| formula | symmetry | system | method | surface energy [J/m2] |
|---|---|---|---|---|
| hexagonal Tb5Sb3(10-11) | P63/mcm, hexagonal | terminated by half a layer of Tb, with Sb beneath | r2SCAN+rVV10 | 1.2 |